[DFT (r2SCAN)] Cs3In3Sb2 (R-3m): ρ = 5.234 g/cm³, avg. NN distance rNN = 3.423 Å, lattice parameter a = 6.363 Å, unit cell dimension c = 26.78 Å, average Sb-site bond length (3 nearest neighbors) = 3.184 Å
[DFT (PBEsol)] CdLi2S2SiTe2 (C2): volume per atom = 24.4 Å3/atom
[HISS] Al5Co2Ni2Rh (P4/mmm): lowest ω_opt(Γ) (< 0 if imaginary) = 98.73 1/cm
[WC] MoRu2 (C2/m), +2% uniaxial deformation along [100]: near-Fermi-level density of states (DOS, window half-width ≈ 0.2 eV) = 0.847 states/eV per atom
[DFT (r2SCAN)] Al6Fe8GaIn (Fmmm), ferromagnetic order: net magnetic moment μ = 0.93 Bohr magnetons per atom
[hybrid DFT (HSE06)] Br2IIn (P6_3/mmc), using the TlBr2I cell parameters: avg. NN distance rNN = 2.879 Å, average In-site bond length (6 nearest neighbors) = 3.407 Å
[MACE-MPA-0 (machine-learned potential)] MgO5Sr4 (I4/mmm): formation energy per atom = -2.72 eV atom⁻¹
[HSE12s] SrCoCuZn (R3m): calculated bandgap = 0.00 eV
[MACE-MPA-0 (machine-learned potential)] Mo7Ti6 (R-3m) (remark: without LO-TO splitting): highest Γ-point phonon frequency = 259 1/cm
[SevenNet-0 (machine-learned potential)] CuGe4 (P3_121): bulk modulus = 70 GPa
[PBEsol+DMFT] CrN3NbTi (I4mm) (remark: not the ground state): largest paramagnetic-state d-shell local moment at long times = 1.820 Bohr magnetons, max. instantaneous d moment = 2.451 Bohr magnetons
[BEEF-vdW] S3Se2Sn3Te (P3m1), (0001) in-plane biaxial strain of +0.8% (remark: doubtful: the average over energy may be far from the value at the Fermi level itself, and can even change the other way): near-Fermi-level density of states (DOS, window half-width ≈ 0.2 eV) = 0.152 states/eV per atom